Calculated properties

Within DFT (r2SCAN), H5 La1 Ni2 (space group Cmm2) is found to have a crystal density of 5.79 g/cm3, an E_hull (compound itself excluded from the hull) of 50 meV atom⁻¹, a cohesion energy of 3.53 eV per atom and a total density of states (TDOS) at E_F of 0.35 per eV per atom.
Cd1 Ir2 Te4 (space group Fd-3m) was studied in r²SCAN+rVV10, where its crystal density equals 9.02 g/cm3, its E_hull (compound itself excluded from the hull) equals 42 meV atom⁻¹ and its cohesion energy equals 4.12 eV per atom.